Calculated properties

| Compound | Case | Functional | Remark | Result |
|---|---|---|---|---|
| OH-terminated amorphous SiO2 (4.1 OH nm⁻²) | reaction [C4H10O3P]* + Ru(chd)(CO)3 → [C4H10O3P]Ru(chd)(CO)2* + CO (Ru(chd)(CO)3 = tricarbonyl(1,3-cyclohexadiene)ruthenium) at a full inhibitor layer of butylphosphonic acid (bound by BuPO3H2 + OH* → PC4H10O3* + H2O; 3.4 per nm²), A = 1.45 nm² per cell | ωB97M-V//r2SCAN+rVV10 | not checked against measurements; from a constrained structure, not a true saddle; one patch of a glass that a learned potential made; the slab has a lower form | saddle-point energy relative to the isolated reactants 0.65 eV; reaction barrier from the adsorbed state 1.49 eV |
| amorphous Al2O3 with 7.2 OH per nm² | reaction O-H* + MoO2Cl2 → O-MoO2Cl* + HCl at a full inhibitor layer of pivalic acid (bound by tBuCOOH + OH* → C5H9O2* + H2O; 3.6 per nm²), 1.11 nm² cell | optB88-vdW//r2SCAN+rVV10 | not checked against measurements; a higher saddle may lie on the way; from a constrained structure, not a true saddle; one patch of a glass that a learned potential made; the slab has a lower form; the true top may be higher | saddle-point energy relative to the isolated reactants 2.30 eV; reaction barrier from the adsorbed state 2.71 eV |
| amorphous HfO2 with 6.7 OH per nm² | reaction HfCl4 → HfCl3* + Cl* at a full inhibitor layer of trimethoxy(propyl)silane (bound by Si(nPr)(OMe)3 + H* → SiC5H13O2* + CH4O; 2.5 per nm²), less one molecule per cell,, 1.19 nm² cell | HSE06-D3(BJ)//r2SCAN+rVV10 | not checked against measurements; from a constrained structure, not a true saddle; one patch of a glass that a learned potential made | saddle-point energy relative to the isolated reactants -1.11 eV; reaction barrier from the adsorbed state 0.86 eV; increase in TS energy caused by the inhibitor, relative to the uninhibited surface, each at its best site 1.26 eV |
| bare Ru(0001) | reaction Hf(NMe2)4 → Hf(NMe2)3* + NMe2* (Hf(NMe2)4 = tetrakis(dimethylamido)hafnium) at a full inhibitor layer of acetylacetone (enol) (bound by Hacac → C5H7O2* + ½ H2; 2.5 per nm²), 1.57 nm² cell | r2SCAN+rVV10 | not checked against measurements; from a constrained structure, not a true saddle; the inhibitors move aside, over an unknown barrier | saddle-point energy relative to the isolated reactants 0.62 eV; reaction barrier from the adsorbed state 1.60 eV; increase in TS energy caused by the inhibitor, relative to the uninhibited surface, each at its best site 3.81 eV |
| amorphous Si3N4 film surface with NH2 and NH site densities of 4.3 and 4.3 nm⁻², respectively | reaction Mo(C6H6)2 → Mo(C6H6)* + C6H6, A = 1.16 nm² per cell | HSE06-D3(BJ)//r2SCAN+rVV10 | r2SCAN+rVV10 missed its lab check on barriers; a lower path may exist; a structure isn't fully relaxed; its edge-sharing tetrahedra may be unusually reactive; one patch of a glass that a learned potential made; the saddle may be that of another motion; the slab has a lower form | saddle-point energy relative to the isolated reactants 1.08 eV |
| W (110), bare | reaction MoO2Cl2 → MoO2Cl* + Cl* at a full inhibitor layer of 3-hexyne (bound by hexyne → C6H9* + ½ H2; 3.4 per nm²), less one molecule per cell,, A = 1.48 nm² per cell | rev-vdW-DF2//r2SCAN+rVV10 | not checked against measurements; an unconfirmed saddle | saddle-point energy relative to the isolated reactants -3.94 eV; reaction barrier from the adsorbed state 0.33 eV |
| Mo (110), bare | reaction MoCl5 → MoCl4* + Cl* at a full inhibitor layer of CF3COOH (bound by CF3COOH → C2OF3* + O* + ½ H2; 3.9 per nm²), A = 1.54 nm² per cell | optB88-vdW//r2SCAN+rVV10 | not checked against measurements; from a constrained structure, not a true saddle; the inhibitors move aside, over an unknown barrier | saddle-point energy relative to the isolated reactants -0.59 eV |
| Cu (111), bare | reaction [C2H5S]* + Ru(EtCp)2 → EtCp* + [C2H5S]Ru(EtCp) (Ru(EtCp)2 = bis(ethylcyclopentadienyl)ruthenium) at a full inhibitor layer of ethanethiol (bound by EtSH → C2H5S* + ½ H2; 6.1 per nm²), less one molecule per cell,, A = 1.48 nm² per cell | r2SCAN+rVV10 | not checked against measurements; a lower path may exist; from a constrained structure, not a true saddle | saddle-point energy relative to the isolated reactants 3.24 eV; reaction barrier from the adsorbed state 4.02 eV |